r2SCAN gives the (0001) trigonal Pb₂Ag₂LuLa surface (space group #156) (remark: on the second side of (0001), nearest to La) an energy of CH4's fragments side by side in r2SCAN of 0.04 eV.
r2SCAN predicts that the (112) surface of NdNi2Sb2 (space group P4/nmm) (remark: on (112), next to Nd and Ni) has an energy of CH4's fragments side by side in r2SCAN of 0.24 eV.
r2SCAN gives the (101̄2) hexagonal SnCuSc surface (space group #186) (remark: on the Cu side of (10−12), nearest to Cu) an energy of CH4's fragments side by side in r2SCAN of -0.84 eV.